First-principles data

r2SCAN run on diamond cubic Si (Fd-3m), vacancy of Si next to interstitial F, charge -1, Cs symmetry, local vibrational mode: the only one, mainly a stretch of Si-F (remark: the ground state's spin is unsure) finished: harmonic wavenumber ν̃ = 783 cm-1, vibrational wavenumber in the harmonic approximation using a cell with 64 sites and a single k point = 782 cm-1, harmonic vibrational frequency with silicon-30 substituted for silicon-28 at a site 1.62 Å from the defect's fluorine atom = 772 cm-1
rev-vdW-DF2 run on amorphous SiO2 surface carrying 4.1 × 10¹⁴ OH/cm², band of the O-H stretch of hydrogen-bonded OH bonded to Si (the 2nd highest in wavenumber of 3 such; one mode per cell) at the reacting site before the step O-H* + O-Hf(C5H5)(NMe2)2* → (O)2Hf(C5H5)(NMe2)* + HNMe2 (earlier: HfCp(NMe2)3 binds at O-H and loses NMe2 as HNMe2), 1.5 nm² cell (remark: such values missed their lab check in r2SCAN+rVV10; one small patch, and a learned potential made the glass) finished: band position (harmonic approximation) = 3273 cm-1
PBEsol run on β-Si3N4(0001) functionalized with NH2 at 6.0/nm² and NH at 6.0/nm², band of the bend of CH bonded to two C and Hf (the 2nd highest in wavenumber of 5 such; 3 modes per cell) at the reacting site after the step N-H* + Hf(MeCp)2Me(OMe) → N-Hf(MeCp)2(OMe)* + CH4, 1.5 nm² cell (remark: such values missed their lab check in r2SCAN+rVV10; the product may have lower forms) finished: ω_harm (intensity-weighted mean) = 1217 cm-1
PBEsol run on amorphous HfO2 surface with 6.7 fluorine atoms per square nanometer, band of the skeletal bend at Hf bonded to five F and O (mixed with the skeletal bend at Hf bonded to two F and four O; 2 modes per cell), 1.2 nm² cell (remark: such values missed their lab check in r2SCAN+rVV10; one small patch, and a learned potential made the glass; less sure, as it couples to atoms that were held) finished: ω_harm (intensity-weighted mean) = 487 cm-1